Computed values

| Crystal | Space group | Functional | Result |
|---|---|---|---|
| GeInO | P4₂/mcm, No. 132 | DFT (r2SCAN) | crystallographic density Dx 5.53 g/cc; ΔE vs. competing phases 22 meV per atom; cohesive energy (E_coh) 4.05 eV atom⁻¹ |
| O₄TiV₂ | P3̄m1, No. 164 | DFT (r2SCAN) | crystallographic density Dx 4.49 g/cc; ΔE vs. competing phases 121 meV per atom; cohesive energy (E_coh) 6.29 eV atom⁻¹ |
| InO₃Ru | P31c, No. 159 | DFT (r2SCAN) | crystallographic density Dx 7.51 g/cc; ΔE vs. competing phases 150 meV per atom; cohesive energy (E_coh) 4.76 eV atom⁻¹; density of states at the Fermi energy 0.05 per eV per atom |
| Ga₂SiTe₅ | Cc, No. 9 | r2SCAN+rVV10 | crystallographic density Dx 5.29 g/cc; ΔE vs. competing phases 16 meV per atom; cohesive energy (E_coh) 3.18 eV atom⁻¹ |